Simulation summary

r2SCAN+rVV10 run on an NbOI2-type monolayer of TiOCl2, uniform polarization reversal at fixed lattice, s is the path length over all atoms (remark: not checked against measurements) finished: E − E_start at s = 0.08 Å = 9.6 meV per 8-atom cell, E − E_start at s = 0.15 Å = 53.1 meV per 8-atom cell, E − E_start at s = 0.23 Å = 109.5 meV per 8-atom cell, E − E_start at s = 0.34 Å = 27.8 meV per 8-atom cell, E − E_start at s = 0.46 Å = -2.0 meV per 8-atom cell